Computed values

Q: What does r2SCAN+rVV10 give for the Mo(110)/w-GaN(0001)/Mo(110) capacitor in short circuit (8 cation planes thick, bcc Mo strained to fit the film, abrupt single-domain model) (remark: not checked against measurements)?
A: The lower principal value of the electrode's lattice-mismatch strain when fitted to the film (positive if stretched) is 1.3 % and the electrode ε1 (higher principal value, matched to film, tensile +) is 3.4 %.

Task: estimate the r2SCAN+rVV10 result for monoclinic (P21/c) HfO2 with Ce on 3.12% of the cation sites (stress-free, one quasi-random Hf31CeO64 cell).
Answer: shortest pseudocubic lattice parameter 5.105 Å, intermediate pseudo-cubic cell parameter 5.195 Å and longest pseudocubic lattice parameter 5.272 Å